Simulation summary

SOGGA gives TaNbW4 (P-3m1) (remark: doubtful: it includes the strain energy of another functional's geometry) a ΔEf of -0.07 eV atom⁻¹.
r2SCAN gives hexagonal MgAg3 (#194) a ΔEf of -0.12 eV atom⁻¹.
rVV10 gives a sheet of Ta2Te3 (C2/m) (1 layer) a density of electronic states g(E) within roughly 0.2 eV on either side of the Fermi level of 0.442 states/eV per atom.
optB86b-vdW predicts that a neutral Cu-on-Pd antisite (site 1 of 7) in Pd14CuBi (Amm2) (32-atom cell, from the pure elements) (remark: doubtful: it includes the strain energy of another functional's geometry) has an E_form of -0.20 eV.
HISS predicts that a neutral Cu vacancy (VCu) in cubic LiCu3MnSe4 (#215) (calculated in a cell of 36 atoms) has a total spin moment ms of the cell of 11 μB and a largest local spin magnetic moment μ_spin of 4.202 μB.
r2SCAN predicts that Bi on the Ca site (BiCa) in β-calcium nitride (substituted fraction x = 1/18) has a lattice parameter a of 6.166 angstrom, a unit-cell parameter c of 16.66 angstrom, a ⟨d⟩ from the doped site to its 4 NNs of 2.623 angstrom and a relative change in volume per atom of 0.817 %.
r²SCAN+rVV10 gives B3P2N (Cmcm) a ΔEf of -0.37 eV atom⁻¹.
HISS predicts that the (100) surface plane of orthorhombic palladium tetrafluoride (PdF4) (#43) (11.5-Å-thick slab) has a computed Eg of 2.47 eV.
WC gives a neutral Hf vacancy in Hf4NbN5 (I4/m) (30-atom cell) a density of electronic states g(E) within roughly 0.4 eV on either side of the Fermi level of 0.271 states/eV per atom.
PBEsol predicts that Ni2Cu7 (P-62m) has a density of electronic states g(E) within roughly 0.4 eV on either side of the Fermi level of 0.688 states/eV per atom.
PBEsol predicts that the (10-10) surface of Cd2ZnSe3 (P31m) (12.6 Å film) has a surface energy of 0.30 J/m2.
mBEEF gives monoclinic tin monoselenide (SnSe) (#11) a photon energy at which the absorption coefficient reaches 10 μm⁻¹ of 1.074 eV, a reflectivity R(λ = 589 nm) of 57.15 %, a 589 nm refractive index of 4.649, a k (589 nm) of 3.388, a 193 nm refractive index of 0.814 and a k (193 nm) of 1.929. In experiments on SnSe (Pnma), the refractive index is 3.595 (long-wavelength limit, n infinity).
r²SCAN+rVV10 gives N on the O site (NO) (5-fold site) in orthorhombic barium metaplumbate (BaPbO3) (#74) (substituted fraction x = 1/18) a computed occupied-unoccupied gap of 0.110 eV.
r2SCAN gives Ag on the Rh site (AgRh) in tetragonal W2RhCo (#139) (substituted fraction x = 1/8) a density of electronic states g(E) within roughly 0.4 eV on either side of the Fermi level of 0.585 states/eV per atom.
HISS predicts that the orthorhombic GaAlNAs(100) surface (#31) (5.2-Å-thick slab) has a computed direct band gap of 2.148 eV.
PBEsol+SOC predicts that monoclinic Pt10NiPd (#8) (remark: doubtful) has a magnetic moment of 0.14 μB per atom.
PBEsol predicts that the monoclinic Y3Ag8(001) surface (#12) (10.9-Å-thick slab) has a vacuum work function of 4.07 eV.
SCAN gives Sc3Ir2In3 (P-62m) a density of electronic states g(E) within roughly 0.4 eV on either side of the Fermi level of 0.581 states/eV per atom.
r2SCAN gives monoclinic Ba2Cu4Zn5 (#12) a ΔEf of -0.09 eV atom⁻¹.
SevenNet-0 (machine-learned potential) predicts that the monoclinic La2Ag2O5(100) surface (#12) (6.1-Å-thick slab) has a surface energy of 0.53 J/m2.
r²SCAN+SOC predicts that the (101) surface of Mo4BSi (P4/mcc) (3.7 Å film) (remark: doubtful: it includes the strain energy of another functional's geometry) has a surface energy of 2.57 J/m2.
r2SCAN gives a neutral Al vacancy (VAl) (site 2 of 6) in rhombohedral ordered Ga0.25Al0.75As (#160) (calculated in a cell of 48 atoms) a mean outward displacement of first-shell atoms from the defect site of -0.146 angstrom and a displacement d_max of the most displaced host atom of 0.160 angstrom.
PBEsol predicts that the (110) surface of Co7Ga3 (C2/m) (7.6 Å film) has an average nearest-neighbor distance ⟨dNN⟩ of 2.353 angstrom, a z_max − z_min of the slab's atomic positions of 6.634 angstrom and a min. internuclear distance of 2.248 angstrom.
rVV10 predicts that a two-dimensional structure of trigonal ordered In0.5Ga0.5Te (#164) (1-layer) has a ΔEf of -0.22 eV atom⁻¹.
r²SCAN+rVV10 predicts that the (10-10) surface of KFeMo2O8 (P-3m1) (4.9 Å film) (remark: doubtful: it includes the strain energy of another functional's geometry) has a surface energy of 2.01 J/m2.
SevenNet-0 (machine-learned potential) predicts that monoclinic AgCd2GaSe4 (#8) has a ΔEf of -0.51 eV atom⁻¹.
PBEsol predicts that In on the Ag site (InAg) in tetragonal Ta8Ag (#139) (substituted fraction x = 1/5) has a substitution energy of -0.37 eV.
SG4 gives trigonal CdZn2S2Te (#156) a computed Eg of 0.24 eV.
PBEsol predicts that monoclinic Ca4Mg2CoRh3 (#5) has a B0 of 63 GPa.
r²SCAN+D3(BJ) predicts that Zn substituting for Pd in TiPdAu6 (C2/m) (1 in 4) has a density of electronic states g(E) within roughly 0.4 eV on either side of the Fermi level of 0.526 states/eV per atom.
PBEsol gives the orthorhombic Mn3Al2B2(100) surface (#65) (4.3-Å-thick slab) (remark: doubtful) a magnetic moment of 0.96 μB per atom.
rev-vdW-DF2 gives the (11-20) surface of RhPd (P3m1) (9.5 Å film) (remark: doubtful: it includes the strain energy of another functional's geometry) a surface energy of 2.33 J/m2.